DFT results

formula, symmetry, functional, volume per atom [Å³/atom]
trigonal KNb3O9Sr2, "P-3m1, no. 164", DFT-r2SCAN, 13.0
tetragonal LaOS2Sn, "P4/nmm, no. 129", DFT-r2SCAN, 21.6
monoclinic O6TiY2Zn, "P2_1/c, no. 14", DFT-r2SCAN, 11.4
monoclinic SbSe2, "Cm, no. 8", r2SCAN+rVV10, 27.9
hexagonal InNaSn, "P6_3mc, no. 186", DFT-r2SCAN, 26.8
trigonal CGaHfTi, "P-3m1, no. 164", DFT-r2SCAN, 15.0
monoclinic La6RhSe5, "C2/m, no. 12", r2SCAN+rVV10, 28.0
monoclinic GdO8TlW2, "C2/c, no. 15", DFT-r2SCAN, 13.6
orthorhombic Mn2O8WZr, "Cmmm, no. 65", r2SCAN+U, 11.6
rhombohedral Cs3La3Se8Zr, "R-3m, no. 166", r2SCAN+rVV10, 36.3
Ca3TaAs3O, Pnma, DFT-r2SCAN, 24.5
orthorhombic Ga2H6O7Rb2, "Aea2, no. 41", DFT-r2SCAN, 12.4
cubic CrO6Pb2Ta, "Fm-3m, no. 225", r2SCAN+U, 12.5
tetragonal CuFeGe, "P4/nmm, no. 129", DFT-r2SCAN, 13.3
orthorhombic LaO14P5, -, DFT-r2SCAN, 13.4
K2Cr2TiSe6, C2/m, r2SCAN+rVV10, 24.6